HSE06-D3(BJ)//r2SCAN+rVV10 with a CCSD(T) cluster correction gives the etch step (*O)3Si(NH2) + HCl(g) → (*O)3SiCl + NH3(g) (HCl replacing NH2) on α-cristobalite SiO2(101) with 4.9 NH2 per nm² (cell area 1.63 nm²) (remark: not checked against measurements; a proton is already shared or passed in the adsorbed state; the surface is metastable, as it has a lower form) an E_ads of the reactant (negative if bound) of -0.59 eV. HSE06 at r2SCAN's lattice predicts that oxygen-site nitrogen in cubic scandium oxide (q = +2, point group C1) has a bond length r(N–O) in the defect centre of 1.362 Å. r2SCAN+rVV10 on rescaled rev-vdW-DF2 geometries predicts that subsurface interstitial P under the Pd(100) surface (1.6 P atoms/nm², most stable site up to 2.15 Å deep) (remark: the same calculation in rev-vdW-DF2 missed its lab check on pure metals; a host atom moved far off its site; metastable, as a structure with a displaced host atom lies lower) has an absorption energy of P relative to PH3(g) − 3/2 H2(g) (negative = exothermic) of -2.00 eV and an energy relative to the P adatom of 1.08 eV. PBEsol predicts that the band of the antisymmetric C-H stretch of CH3 bonded to three Ru (2 modes per cell) at the reacting site after the step NMe2* → NMe* + CH3* (earlier: NMe2 is adsorbed alone) on adsorbate-free Ru(0001) (1.0 nm² surface cell) (remark: not checked against measurements; the product may have lower forms) has an integrated IR absorption intensity per cell, polarised along the surface normal of 0.1 km/mol. r2SCAN on r2SCAN+rVV10 geometries gives a surface Hf atom (bonded to 5 O and F, and to Ru of the adsorbate; 3.3 Å below the adsorbate-free surface's top heavy atom) beside intact adsorbed RuCp2 on non-crystalline HfO2 carrying 6.7 fluorine atoms per nm² of surface (0.84 nm⁻² coverage) (remark: one small patch, and a learned potential made the glass; the surface is metastable, as it has a lower form) a Bader atomic charge q(Hf) in the electronic ground state of 2.61 e and a Q_Bader of Hf (final state, incl. core-hole charge) of 2.69 e. r2SCAN with semicore states predicts that an O atom (bonded to 4 In at 2.10 to 2.46 Å) in amorphous In-Zn-O with In:Zn = 5:1 (quenched sample no. 6, free of defects) (remark: such values missed their lab check; a learned potential made the glass) has a ¹⁷O quadrupolar coupling constant C_Q of 3.98 MHz. RPBE on r2SCAN+rVV10 geometries gives a ferroelectric Pca2_1 HfO2(001) film sandwiched between W(110) electrodes under short-circuit conditions (8 cation planes thick, bcc W strained to fit the film, abrupt single-domain model, polarization counted from cubic fluorite, with 1/2 O removed for each outermost cation at its top interface, polarized toward the top interface) (remark: the same calculation in HSE06 missed its lab check) an electron injection barrier at the electrode from which the polarization points away of 1.60 eV, a φ_Bn at the interface where P points from the film into the electrode of 1.38 eV, a Schottky barrier for holes Φ_Bp (P away from the contact) of 2.95 eV and a hole Schottky barrier height with polarization pointing toward the interface of 3.18 eV. PBEsol (partly with r2SCAN force constants) + T-matrix and Boltzmann transport gives interstitial N in β-Ga2O3 (space group C2/m) (neutral, 1 unpaired electron, 1e20 defects/cm³, averaged over directions) (remark: the same calculation in r2SCAN missed its lab check; leaves out scattering by the defect's spin or reorientation) a κ_ph at room temperature for a 20 nm phonon-boundary scattering length of 5.25 W/(m·K), a κ_ph at room temperature for a 100 nm phonon-boundary scattering length of 8.34 W/(m·K) and a κ_ph at room temperature for a 1000 nm phonon-boundary scattering length of 12.5 W/(m·K).